{"compound": "NbI2Br2", "space_group": "Immm", "method": "phonons at Γ and the response to a field (r²SCAN+rVV10)", "static permittivity, as AMSET was given it": 8.7, "polar phonon's effective energy [meV]": 20}